DFT results

Calculations on the (111) cubic Tl$_2$SeCl$_6$ surface [Fm$\bar{3}$m, no. 225] with r²SCAN yield a surface energy of 0.07 J/m2.

With phonons alone in r2SCAN, at 300 K, we obtain for hexagonal ordered Sc$_{1.5}$Ga$_{0.5}$N [P6$_3$/mmc, no. 194] an electron mean free path λ at 300 K (r2SCAN, with any SOC correction) of 4.9 nm and a phonon-limited electrical resistivity at 300 K (r2SCAN, including any spin-orbit correction) of 49.10 μΩ-cm.

Calculations on ottemannite Sn$_2$S$_3$ with r2SCAN+rVV10 yield a calculated energy gap of 0.81 eV. When it is measured, the band gap is 1.1 eV (single crystal, 300 K, indirect, XPS and IPES).

Calculations on orthorhombic BaMg$_2$Se$_3$ [Cmcm, no. 63] with r2SCAN+rVV10 yield an ε$_s$ of 13.8.

Calculations on orthorhombic Nb$_3$GaC [Cmcm, no. 63] with linear response in r2SCAN yield a dimensionless e-ph coupling constant of 0.51.

Calculations on Lu2UO6 [Immm] with derived from AMSET without the carriers' screening of phonons (r2SCAN's bands fitted to HSE06's, with spin-orbit coupling), and from the phonons' Boltzmann equation (r2SCAN) yield a figure of merit zT at 900 K and optimal electron doping, with κ$_l$ scaled from its 300 K value of 0.0761.

Calculations on monoclinic Zn$_2$Sn$_2$Sb$_3$P [C2, no. 5] (temperature: 600, carriers: electrons, doping: 19) with phonons at Γ and the response to a field (r2SCAN+rVV10) yield a static relative permittivity supplied to AMSET of 17.6 and an effective polar phonon energy of 26 meV.

Calculations on monoclinic Ag$_2$CuGaO$_4$ [P2/m, no. 10] with r2SCAN+U with the gap of HSE06, with independent particles yield an Im(ñ) of the film at 365 nm of 1.09 and a real part of the film's complex refractive index at 365 nm of 2.44.

With r²SCAN, we obtain for the thulium rhodium silicide TmRh6Si4 [P-6m2, no. 187] a shear modulus of 98 GPa and a Young's modulus of elasticity of 256 GPa.

With r²SCAN, we obtain for cubic TaN a solar absorptivity of a planar surface of 7 %, a T$_{vis}$ (daylight, 10 nm thick film) of 27 %, a plasmonic FOM (−Re ε/Im ε) at 532 nm of 3.51, a reflectivity R(λ = 532 nm) of 89 % and a polarization contrast in reflectance at 532 nm of 0 points.

With r²SCAN, we obtain for tetragonal Y$_3$Sn [P4$_2$/n, no. 86] a largest site-resolved magnetic moment of 0.21 μB, a saturation magnetic polarisation J$_s$ of 0.00 T, an abs(P(E$_F$)) of 0.00 % and an energy change from FM to the most stable non-FM ordering of -8 meV per magnetic atom.

With r²SCAN, we obtain for the (150) surface of LaPtSi2 [Cmcm] a surface energy of 1.30 J/m2.

Calculations on orthorhombic Pd$_3$Ge$_2$ [Cmcm, no. 63] with r2SCAN+rVV10, from the optical spectrum yield an intraband plasma energy ħω_p of 5.44 eV.

With G0W0 from r2SCAN, with spin-orbit coupling where it matters, at 300 K, we obtain for monoclinic AgHgSbSe$_2$ [P2$_1$/m, no. 11] an n-type DOS effective mass m$_d$* at the G₀W₀ level of 1.24 mₑ.

With r²SCAN, we obtain for the (01$\bar{1}$2) trigonal Fe$_2$Co$_3$Si surface [P$\bar{3}$m1, no. 164] a surface energy of 2.41 J/m2.

With r2SCAN+rVV10, we obtain for monoclinic BiScO$_4$ [P2/c, no. 13] a density of 7.03 g cm⁻³, an energy relative to competing phases of 20 meV atom⁻¹ and a cohesive energy per atom of 5.20 eV/atom.